Simulation summary

Ta₇Cu₆ (#166), +1% biaxial strain in the (0001) plane
functional: DFT (PBEsol)
calculated electronic band gap: 0.00 eV